compound	system	functional	remark	¹⁷O QCC (C_Q) [MHz]	asymmetry parameter of the nuclear quadrupole interaction
amorphous InGaZnO₄	O atom (bonded to 1 In, 1 Ga and 2 Zn; 2.49 Å from the defect) at interstitial H (charge +1; as a hydroxyl; nearest metals Ga at 2.4 Å, Zn at 2.5 Å, Zn at 2.7 Å, Zn at 2.8 Å and Ga at 3.0 Å)	DFT-r2SCAN	such values missed their lab check; a learned potential made the glass	-3.03	0.81